Computed values

Within rev-vdW-DF2, adsorbed [Ir(acac)(CO)] on the (111) surface of iridium (acac: acetylacetonate) is found to have a shortest bond from adsorbate Ir to surface Ir of 2.52 Å, a shortest bond from adsorbate C to surface Ir of 2.00 Å, a longest C-C bond length within the adsorbate of 1.50 Å, a longest Ir-O bond length within the adsorbate of 2.08 Å, a longest C-O bond length within the adsorbate of 1.31 Å and a Ir-C bond length within the adsorbate of 2.01 Å.